Computed values

thermal atomic layer deposition of ruthenium on Ru(10-11) from (ethylbenzene)(1,3-cyclohexadiene)ruthenium and then O3, doses: 10 Pa for 2 s then 100 Pa for 10 s, with 5 s purges, PhEt: ethylbenzene, chd: 1,3-cyclohexadiene; a mean-field microkinetic model on rev-vdW-DF2 (worse than guessing on published processes) (remark: this model missed its lab check; the model has no sink for the precursor's carbon, so any that stays limits growth; saturation is unsure, as dense layers rebuild the surface; self-limited growth); net per-cycle Ru growth at 200 °C 6.2 atoms/nm²; net per-cycle Ru growth at 300 °C 2.9 atoms/nm²; net per-cycle Ru growth at 400 °C 3.1 atoms/nm²